| Formula | Space group | Case | measured | Theory | Result |
|---|---|---|---|---|---|
| rhombohedral LiMgNiZn$_3$ | R3m | - | - | HSE06 | density 5.24 g/cm³; energy above competing phases 29 meV/atom |
| rhombohedral B$_{12}$Hf$_5$ | R-3m | - | - | r2SCAN | density 9.67 g/cm³; cohesive energy 7.03 eV/atom; states at Fermi level 0.256 per eV per atom |
| monoclinic B$_6$F$_2$Li$_2$O$_9$ | Cc | - | - | r2SCAN | density 2.22 g/cm³; energy above competing phases -2 meV/atom; cohesive energy 6.24 eV/atom |
| cubic As$_{26}$BaLa$_{27}$ | Pm-3m | - | - | r2SCAN+rVV10 | density 6.87 g/cm³; energy above competing phases 334 meV/atom; cohesive energy 5.06 eV/atom; states at Fermi level 0.43 per eV per atom |
| CsZr28Se30 | Pmm2 | - | - | r2SCAN | density 6.67 g/cm³; energy above competing phases 17 meV/atom; cohesive energy 5.55 eV/atom; states at Fermi level 0.14 per eV per atom |
| trigonal Li$_5$Se$_{12}$Ta$_6$ | P31m | - | - | r2SCAN | density 7.94 g/cm³; energy above competing phases 15 meV/atom; cohesive energy 4.86 eV/atom; states at Fermi level 0.20 per eV per atom |
| hexagonal BaGd$_3$O$_{13}$Si$_3$Y | P6$_3$ | - | - | r2SCAN | density 5.97 g/cm³; energy above competing phases 8 meV/atom; cohesive energy 6.80 eV/atom |
| orthorhombic O$_2$SrZn | Pnma | - | - | r2SCAN+rVV10 | density 5.66 g/cm³; energy above competing phases -14 meV/atom; cohesive energy 4.71 eV/atom |
| triclinic GeO$_{12}$Pb$_2$Sc$_4$ | P-1 | spin-restricted | - | r2SCAN | density 6.46 g/cm³ |
| orthorhombic Al$_5$AsO$_{10}$ | Pmn2$_1$ | - | - | r2SCAN | density 3.30 g/cm³; energy above competing phases 29 meV/atom |
| rhombohedral ordered ScTe$_{0.5}$Se$_{0.5}$ | R3m | - | - | r2SCAN | density 5.43 g/cm³; energy above competing phases 43 meV/atom; cohesive energy 4.78 eV/atom; states at Fermi level 0.12 per eV per atom |
| RhPb2 | I4/mcm | - | - | r2SCAN | density 12.92 g/cm³; energy above competing phases 13 meV/atom; cohesive energy 3.80 eV/atom; states at Fermi level 0.49 per eV per atom |
| trigonal B$_5$Hf$_{10}$Se$_6$ | P-3m1 | - | - | r2SCAN | density 10.24 g/cm³; energy above competing phases 62 meV/atom; cohesive energy 6.39 eV/atom; states at Fermi level 0.29 per eV per atom |
| rhombohedral Mn$_4$MoN$_5$ | R3m | - | - | r2SCAN | density 6.75 g/cm³; energy above competing phases 10 meV/atom; cohesive energy 4.85 eV/atom; states at Fermi level 0.24 per eV per atom |
| trigonal B$_{16}$HTi$_8$ | P3m1 | - | - | r2SCAN | density 4.48 g/cm³; cohesive energy 6.56 eV/atom; states at Fermi level 0.168 per eV per atom |
| monoclinic Ca$_{10}$H$_4$O$_{26}$Ti$_9$ | Pm | - | - | r2SCAN | density 3.69 g/cm³; energy above competing phases 40 meV/atom; cohesive energy 6.06 eV/atom |
| orthorhombic IrNbTa | Cmmm | - | - | r2SCAN | density 15.52 g/cm³; energy above competing phases -21 meV/atom; cohesive energy 7.75 eV/atom; states at Fermi level 0.70 per eV per atom |
| triclinic BaFO$_4$PZn | P1 | - | - | r2SCAN | density 4.71 g/cm³; energy above competing phases 29 meV/atom; cohesive energy 5.19 eV/atom |
| rhombohedral GaGeSe | R-3m | - | - | vdW-DF-cx | density 5.06 g/cm³; energy above competing phases 11 meV/atom |
| Tl2V3O8 | P4bm | - | - | r2SCAN+U | density 5.29 g/cm³; energy above competing phases -16 meV/atom |
| rhombohedral La$_2$Rb$_2$S$_3$ | R-3m | - | - | vdW-DF-cx | density 3.85 g/cm³; energy above competing phases 31 meV/atom; states at Fermi level 0.40 per eV per atom |
| BiAl2O3F3 | P31m | - | - | r2SCAN+D4 | density 5.50 g/cm³; energy above competing phases 4 meV/atom |
| monoclinic Ca$_9$O$_{12}$Sc$_2$ | C2/m | - | - | HSE06 | density 3.43 g/cm³ |
| monoclinic BN$_2$Na$_3$ | P2$_1$/c | - | density 2.15 g/cm³ (monoclinic, X-ray density from lattice parameters) | r2SCAN | density 2.19 g/cm³; energy above competing phases -150 meV/atom; cohesive energy 3.81 eV/atom |
| trigonal RhRu$_3$ | P-3m1 | - | - | r2SCAN | density 12.42 g/cm³; energy above competing phases 29 meV/atom; cohesive energy 6.05 eV/atom; states at Fermi level 0.90 per eV per atom |
| orthorhombic H$_2$O$_2$Zn$_2$ | Cmc2$_1$ | - | - | r2SCAN | density 4.30 g/cm³ |
| GeSi7C8 | P3m1 | - | - | r2SCAN | density 3.60 g/cm³; energy above competing phases 56 meV/atom; cohesive energy 6.29 eV/atom |
| monoclinic InN$_3$Zr$_2$ | P2$_1$/m | - | - | r2SCAN | density 5.97 g/cm³; cohesive energy 6.00 eV/atom |
| tetragonal BO$_4$V | I-4 | - | - | r2SCAN+rVV10 | density 2.63 g/cm³; energy above competing phases 36 meV/atom; cohesive energy 6.24 eV/atom |
| tetragonal Nb$_5$O$_9$Sr$_2$ | P4/mmm | - | - | r2SCAN | density 6.28 g/cm³; energy above competing phases 17 meV/atom; cohesive energy 6.62 eV/atom; states at Fermi level 0.15 per eV per atom |
| orthorhombic AgHg | Pmma | - | - | PBEsol | density 13.71 g/cm³; energy above competing phases 18 meV/atom; states at Fermi level 0.30 per eV per atom |
| triclinic AgMoO$_8$TeV | P-1 | - | - | r2SCAN | density 4.66 g/cm³; cohesive energy 4.87 eV/atom |